[DFT (LDA)] ordered MgGe₀.₅Sn₀.₅ [#139]: lowest optical phonon frequency at Γ (imaginary shown as negative) = 79.05 cm-1
[DFT-PBEsol] VPt₂ [#63]: lowest optical phonon frequency at Γ (imaginary shown as negative) = 69.87 cm-1
[DFT-PBEsol] Ca4AsSbO [I4mm]: lowest optical phonon frequency at Γ (imaginary shown as negative) = 87.61 cm-1
[DFT-r2SCAN] YMnSi [#129]: lowest optical phonon frequency at Γ (imaginary shown as negative) = 136.6 cm-1
[DFT-r2SCAN] weberite Sr₂Sb₂O₇, -0.8% (001) biaxial strain: lowest optical phonon frequency at Γ (imaginary shown as negative) = 58.55 cm-1, ⟨ε∞⟩ = 3.673, direction-averaged n(0) = 1.917
[DFT-r2SCAN] TaPt₅ [#65], P = 8 GPa: lowest optical phonon frequency at Γ (imaginary shown as negative) = 99.66 cm-1
[PET-MAD-S 1.6+D3(BJ) (machine-learned potential)] KBeAs [P-6m2]: lowest optical phonon frequency at Γ (imaginary shown as negative) = 114.8 cm-1, average κL at 300 K = 16.64 W/(m K), κL (⊥ c, 300 K) = 22.68 W/(m K), κph ∥ c at 300 K = 4.577 W/(m K), direction-averaged lattice contribution to the thermal conductivity at 300 K with every element isotopically pure = 17.15 W/(m K)
[rVV10] AgC2N3 [Cmcm] (remark: doubtful: it relaxed to a cell whose proportions differ from the given one's by over 8%): lowest optical phonon frequency at Γ (imaginary shown as negative) = 11.57 cm-1
[DFT-HSE06] CoSn₂ [#140], +1.5% [110] uniaxial strain: lowest optical phonon frequency at Γ (imaginary shown as negative) = 99.58 cm-1
[DFT-PBEsol] MgHg₄STe₄ [#119]: lowest optical phonon frequency at Γ (imaginary shown as negative) = 14.32 cm-1
[Stillinger-Weber (force field)] Cd₃Zn₃SeTe₅ [#156], P = 0.5 GPa: lowest optical phonon frequency at Γ (imaginary shown as negative) = 27.27 cm-1
[DFT-r2SCAN] chalcopyrite CuGaS2 [I-42d], -1.5% biaxial strain in the (001) plane: lowest optical phonon frequency at Γ (imaginary shown as negative) = 84.90 cm-1